Q: What does r²SCAN give for LaHfNi4Al2 (P-6m2)?
A: The σ<sub>abs</sub>/V for a small spherical nanoparticle in water at λ = 400–700 nm is 18 μm²/μm³ and the σ<sub>abs</sub>/V for a small spherical nanoparticle in water at λ = 700–1350 nm is 6.6 μm²/μm³.

Task: estimate the r²SCAN result for IrRuB<sub>2</sub> (P-6m2).
Answer: σ<sub>abs</sub>/V for a small spherical nanoparticle in water at λ = 400–700 nm 13 μm²/μm³ and σ<sub>abs</sub>/V for a small spherical nanoparticle in water at λ = 700–1350 nm 7.4 μm²/μm³

Q: What does r²SCAN give for TiCu4ZnAl2 (I41/amd)?
A: The σ<sub>abs</sub>/V for a small spherical nanoparticle in water at λ = 400–700 nm is 13 μm²/μm³ and the σ<sub>abs</sub>/V for a small spherical nanoparticle in water at λ = 700–1350 nm is 4.2 μm²/μm³.

Q: What does r²SCAN give for NbPtAuZn (P4mm)?
A: The σ<sub>abs</sub>/V for a small spherical nanoparticle in water at λ = 400–700 nm is 17 μm²/μm³ and the σ<sub>abs</sub>/V for a small spherical nanoparticle in water at λ = 700–1350 nm is 4.5 μm²/μm³.

Q: What does r²SCAN+rVV10 give for Ba<sub>4</sub>TeI<sub>4</sub> (C2/m)?
A: The σ<sub>abs</sub>/V for a small spherical nanoparticle in water at λ = 400–700 nm is 4.1 μm²/μm³ and the σ<sub>abs</sub>/V for a small spherical nanoparticle in water at λ = 700–1350 nm is 30 μm²/μm³.

Q: What does r²SCAN+rVV10 give for Bi4CuTe7 (P-3m1)?
A: The σ<sub>abs</sub>/V for a small spherical nanoparticle in water at λ = 400–700 nm is 6.6 μm²/μm³ and the σ<sub>abs</sub>/V for a small spherical nanoparticle in water at λ = 700–1350 nm is 1.5 μm²/μm³.

Task: estimate the r²SCAN result for Sc3Ni2 (R-3).
Answer: σ<sub>abs</sub>/V for a small spherical nanoparticle in water at λ = 400–700 nm 17 μm²/μm³ and σ<sub>abs</sub>/V for a small spherical nanoparticle in water at λ = 700–1350 nm 5.5 μm²/μm³

Q: What does r²SCAN give for AlTi<sub>2</sub>C (R3m)?
A: The σ<sub>abs</sub>/V for a small spherical nanoparticle in water at λ = 400–700 nm is 13 μm²/μm³ and the σ<sub>abs</sub>/V for a small spherical nanoparticle in water at λ = 700–1350 nm is 6.7 μm²/μm³.

Task: estimate the r²SCAN result for IrPdSi (Pnma).
Answer: σ<sub>abs</sub>/V for a small spherical nanoparticle in water at λ = 400–700 nm 16 μm²/μm³ and σ<sub>abs</sub>/V for a small spherical nanoparticle in water at λ = 700–1350 nm 5.4 μm²/μm³

Q: What does r²SCAN+rVV10 give for AgY<sub>4</sub>TeSe<sub>2</sub> (P2/m)?
A: The σ<sub>abs</sub>/V for a small spherical nanoparticle in water at λ = 400–700 nm is 29 μm²/μm³ and the σ<sub>abs</sub>/V for a small spherical nanoparticle in water at λ = 700–1350 nm is 9.1 μm²/μm³.

Q: What does r²SCAN give for AlPt<sub>4</sub>Zr<sub>2</sub>Si<sub>3</sub> (P-4m2)?
A: The σ<sub>abs</sub>/V for a small spherical nanoparticle in water at λ = 400–700 nm is 13 μm²/μm³ and the σ<sub>abs</sub>/V for a small spherical nanoparticle in water at λ = 700–1350 nm is 4.9 μm²/μm³.

Task: estimate the r²SCAN result for Zn<sub>6</sub>PdIrBa<sub>2</sub> (Fm-3m).
Answer: σ<sub>abs</sub>/V for a small spherical nanoparticle in water at λ = 400–700 nm 11 μm²/μm³ and σ<sub>abs</sub>/V for a small spherical nanoparticle in water at λ = 700–1350 nm 10 μm²/μm³